Simulation summary

Q: What does PET-OMAD-S (machine-learned potential) give for Sr2TiAlO6 (strontium titanium aluminum oxide) (No. 225)?
A: The arithmetic mean of the Voigt and Reuss shear moduli is 91.23 GPa, the VRH Young's modulus is 231.4 GPa, the stiffness matrix element C11 is 291.8 GPa, the stiffness matrix element C12 is 103.4 GPa, the stiffness matrix element C44 is 89.29 GPa and the Poisson's ratio (Hill) is 0.268.

Task: estimate the AM05 result for the V-Mo-Au compound V2MoAu (No. 123) (keeping the Ti2MoAu lattice).
Answer: near-Fermi-level density of states (DOS, window half-width ≈ 0.2 eV) 1.210 states/eV per atom and mean carrier speed at the Fermi energy 2.485 10⁵ m/s